{"formula": "orthorhombic copper indium ditelluride (CuInTe2)", "sg": "Pmn2_1, orthorhombic", "xc": "LDA", "remark": "doubtful: it includes the strain energy of another functional's geometry", "energy relative to the I-42d structure [meV/atom]": 48.62}